At the PBE0-D3(BJ) level, gaseous HfBr4 shows a permanent dipole moment of 0.00 D, a HOMO energy of -8.84 eV, a calculated HOMO-LUMO gap (E$_{LUMO}$ − E$_{HOMO}$) of 6.58 eV, a vibrational zero-point energy of 8.3 kJ mol⁻¹ and a S°(298 K) of 402 J/(mol K).
According to RPBE on rescaled rev-vdW-DF2 geometries, penetration of atomic hydrogen into the silicon-terminated (011) surface of PtSi (axes b < a < c, 1.3 H atoms/nm², from its most stable site up to 2.37 Å deep to that 2.37 to 4.73 Å deep) (remark: not checked against measurements; a host atom moved far off its site; a lower route may have been missed) has an overall ΔE‡ (no ZPE correction) of 0.76 eV.
According to r2SCAN+rVV10, bis(cyclopentadienyl)dihydridomolybdenum adsorbed on a full inhibitor layer of aniline (bound by aniline → C6H6N* + ½ H2; 2.6 per nm²) on pristine Mo(110) (1.54 nm² supercell) has a minimum distance between hydrogen atoms of the molecule and hydrogen atoms of the inhibitors of 2.02 Å, an elevation of the precursor's Mo above the highest non-hydrogen atom of the undisturbed layer of 3.6 Å and a net QTAIM (Bader) charge of the adsorbed species of 0.01 e.
According to PBEsol + Boltzmann transport with a constant mean free path, yttrium nickel borocarbide (YNi$_2$B$_2$C) [No. 139] (r2SCAN lattice parameters and atomic positions) (remark: the same calculation in r2SCAN missed its lab check) has a weak-field ordinary Hall coefficient at 295 K with the magnetic field along the a axis of -2.60 ×10⁻¹⁰ m³/C, an ordinary part of the weak-field Hall coefficient at 295 K for H//c (R$_H$ < 0 if electron-like) of -2.77 ×10⁻¹⁰ m³/C and a low-field ordinary Hall constant at 295 K, averaged over field directions (positive if hole-like) of -2.65 ×10⁻¹⁰ m³/C.
According to PBE0-D3(BJ)//ωB97X-D3(BJ), the gas-phase dissociative ionization e⁻ + SiH2(vinyl) → SiH(vinyl)⁺ + H + 2 e⁻ (remark: not checked against measurements) has a minimum energy thermochemically required for the reaction at 0 K of 10.98 eV.
At the ωB97X-D3(BJ) level, gaseous Zn(dmae)2⁺ (doublet, rearranged, cation of: bis(2-dimethylaminoethoxo)zinc) shows a smallest Zn–O separation of 1.832 Å and a smallest Zn–N separation of 2.047 Å.
At the rev-vdW-DF2 level, the reaction CCOH* → CCO* + H* on Ru(0001) (remark: this method missed its lab check) shows a forward activation barrier from the adsorbed reactant of 1.05 eV.
At the LAK on r2SCAN geometries level, an In atom (bonded to 6 O; 3.69 Å from the defect) at interstitial H (charge -1; as H on metal; nearest metals Zn at 1.7 Å, Zn at 1.9 Å, In at 2.2 Å, Ga at 2.7 Å and Ga at 3.1 Å) in amorphous InGaZnO$_4$ generated with a cooling rate of 3 K/ps (remark: such values missed their lab check, which had only other elements; a learned potential made the glass; usually not the lowest form at this charge; includes a lasting rearrangement of the glass) shows a ¹¹⁵In NMR quadrupolar coupling parameter C_Q of -146 MHz.
According to harmonic transition-state theory on optB88-vdW//rev-vdW-DF2, the reaction Ni(tmeda)* → Ni(CH3N(CH3)CH2CHN(CH3)CH3)* + H* on Si-terminated NiSi2(111) (tmeda: tetramethylethylenediamine) (remark: the same calculation in rev-vdW-DF2 missed its lab check on barriers) has a 200 °C forward rate constant, log10(k/s⁻¹) of 1.5, a 300 °C forward rate constant, log10(k/s⁻¹) of 3.8, a 400 °C forward rate constant, log10(k/s⁻¹) of 5.4 and a log10 of the reverse rate constant in s⁻¹ at 300 °C, per site at unit coverages of 4.1.
At the ωB97M-V//ωB97X-D3(BJ) level, gaseous PClBr2 (name: dibromochlorophosphine) shows a change in cation energy upon geometry optimization from the neutral structure of -0.55 eV and an anion energy change on optimisation from the neutral molecule's geometry of -1.46 eV.
According to rev-vdW-DF2, CH$_3$N(CH$_2$)NH$_2$/Cu(111) has a Bader charge on the adsorbate (net) of -0.20 e, an adsorbate-induced work function change, one adsorbate per 0.9 nm² of -1.39 eV and a highest harmonic vibrational frequency of the adsorbate of 3341 cm-1.
According to HSE06-D3(BJ) on r2SCAN+rVV10 geometries, Janus MoSSe (S-Mo-Se from bottom to top) on monolayer MoSe$_2$ with AbA CaC stacking (stacking notation starts at the bottom, capitals mark anions, common in-plane lattice imposed on the layers) (remark: not checked against measurements) has a potential step (top vacuum minus bottom vacuum) of 759.3 mV.